Computed values

vdW-DF gives SrLaAuIn (F-43m) a density of states within about 0.2 eV of the Fermi level of 0.804 states/eV per atom and a mean Fermi velocity of 3.975 10⁵ m/s.
r2SCAN meta-GGA predicts that Cd3MgS2Te2 (R3m) has a hole mass (harmonic mean over directions) of 0.312 m_e.